DFT results

We ran r2SCAN, with a core hole on CaRh2P2 in I4/mmm (element: Rh) and found that its average Rh 3d5/2 binding energy (core-hole method) is 307.38 eV and its ΔEB of Rh 3d5/2 (max − min over sites) is 0.00 eV. We ran r2SCAN, with a core hole on BaP2Rh2 in I4/mmm (element: Rh) and found that its average Rh 3d5/2 binding energy (core-hole method) is 307.84 eV and its ΔEB of Rh 3d5/2 (max − min over sites) is 0.00 eV. We ran r2SCAN, with a core hole on B2BaRh2 in I4/mmm (element: Rh) and found that its average Rh 3d5/2 binding energy (core-hole method) is 307.84 eV and its ΔEB of Rh 3d5/2 (max − min over sites) is 0.00 eV. We ran r2SCAN, with a core hole on Rh2Al3P in P-4m2 (element: Rh) and found that its average Rh 3d5/2 binding energy (core-hole method) is 307.20 eV and its ΔEB of Rh 3d5/2 (max − min over sites) is 0.00 eV. When LaRhP in I41md (element: Rh) is calculated with r2SCAN, with a core hole, the average Rh 3d5/2 binding energy (core-hole method) is 306.67 eV and the ΔEB of Rh 3d5/2 (max − min over sites) is 0.00 eV.